crystal	space group	system	functional	remark	D(E) averaged from about 0.2 eV below to about 0.2 eV above EF [states/eV per atom]
hexagonal Sn (0001) surface	P6₃/mmc, #194	22.6-Å-thick slab passivated with hydrogen	DFT (PBEsol)	doubtful	0.024